formula, symmetry, system, method, result
MoHfO5, Pmc21, -, PBEsol, K0 23 GPa
CdMg, -, "(110)-oriented slab, approx. thickness 8 Å, Sc instead of the outermost Cd", PBE, density of states within about 0.2 eV of the Fermi energy 0.756 states/eV per atom